Q: What does r2SCAN meta-GGA give for YCu3Be2 (P6/mmm)?
A: The ΔEf is -0.19 eV atom⁻¹.

Task: estimate the r2SCAN meta-GGA result for Sc3HgO (Pm-3m).
Answer: ΔEf -1.63 eV atom⁻¹

Q: What does r2SCAN+rVV10 give for CuCdMnPtO6 (Pmma)?
A: The ΔEf is -1.28 eV atom⁻¹.

Q: What does r2SCAN meta-GGA give for GdFeNi2 (Cm)?
A: The ΔEf is -0.24 eV atom⁻¹.

Task: estimate the r2SCAN meta-GGA result for Na7Cr4O8 (P-3m1).
Answer: ΔEf -1.86 eV atom⁻¹

Q: What does r2SCAN meta-GGA give for Ba3SrCa3 (R3)?
A: The ΔEf is 0.02 eV atom⁻¹.

Task: estimate the r2SCAN meta-GGA result for Be3Ge (P-3) (spin-restricted).
Answer: ΔEf 0.13 eV atom⁻¹

Task: estimate the r2SCAN+rVV10 result for TlYTe2 (R-3m).
Answer: ΔEf -1.24 eV atom⁻¹

Q: What does rev-vdW-DF2 give for TiAs2Se2 (R-3m)?
A: The ΔEf is -0.69 eV atom⁻¹.

Q: What does r2SCAN meta-GGA give for Sr3BiF4 (P4/mmm)?
A: The ΔEf is -3.45 eV atom⁻¹.

Q: What does r2SCAN meta-GGA give for IrPt3Cu4As (Amm2)?
A: The ΔEf is -0.08 eV atom⁻¹.

Q: What does r2SCAN meta-GGA give for ErCo2B2C (I4/mmm)?
A: The ΔEf is -0.45 eV atom⁻¹.

Task: estimate the r2SCAN meta-GGA result for aluminum (Fm-3m).
Answer: ΔEf 0.00 eV atom⁻¹

Task: estimate the r2SCAN meta-GGA result for YLF (I41/amd).
Answer: ΔEf -4.03 eV atom⁻¹

Q: What does r2SCAN meta-GGA give for TiVAl4B12 (P6/mmm)?
A: The ΔEf is -0.31 eV atom⁻¹.

Q: What does r2SCAN meta-GGA give for CuFe2Se3 (Pnma)?
A: The ΔEf is -0.37 eV atom⁻¹.

Q: What does HSE06 hybrid DFT give for Ba3Sr2Ge2N6 (C2/c)?
A: The ΔEf is -0.59 eV atom⁻¹.

Q: What does r2SCAN meta-GGA give for CuAg2Zn3 (P4/mmm)?
A: The ΔEf is -0.06 eV atom⁻¹.

Q: What does HSE06 hybrid DFT give for Mg3Be2O2N2 (R-3m)?
A: The ΔEf is -1.87 eV atom⁻¹.

Task: estimate the r2SCAN+rVV10 result for Tl2HgS4 (I-42m).
Answer: ΔEf -0.19 eV atom⁻¹

Q: What does r2SCAN meta-GGA give for Ti3Ag3C2 (R-3m)?
A: The ΔEf is -0.55 eV atom⁻¹.

Task: estimate the r2SCAN+U result for MoBO3 (Cmcm).
Answer: ΔEf -2.33 eV atom⁻¹

Task: estimate the r2SCAN meta-GGA result for Re7Os2Pt (Amm2).
Answer: ΔEf -0.12 eV atom⁻¹

Q: What does GGA-PBEsol give for Si3C4P (P-43m)?
A: The ΔEf is -0.05 eV atom⁻¹.

Q: What does r2SCAN meta-GGA give for cubic barium stannate (Pm-3m)?
A: The ΔEf is -2.46 eV atom⁻¹.

Q: What does r2SCAN meta-GGA give for TiRe4N3 (P63/mmc)?
A: The ΔEf is -0.49 eV atom⁻¹.

Task: estimate the HSE06 hybrid DFT result for Zn3H2I4 (C2/c).
Answer: ΔEf -0.46 eV atom⁻¹

Q: What does r2SCAN meta-GGA give for PaOs2 (C2221) (spin-restricted)?
A: The ΔEf is -0.32 eV atom⁻¹.

Task: estimate the r2SCAN meta-GGA result for Zn2Si5O12 (P21).
Answer: ΔEf -2.71 eV atom⁻¹

Task: estimate the r2SCAN meta-GGA result for MgSc6O3N4 (R3).
Answer: ΔEf -2.60 eV atom⁻¹

Task: estimate the r2SCAN+rVV10 result for Cs4Pd (I4/mmm).
Answer: ΔEf 0.11 eV atom⁻¹

Task: estimate the r2SCAN+U result for BaCu6O4 (P21/c).
Answer: ΔEf -1.00 eV atom⁻¹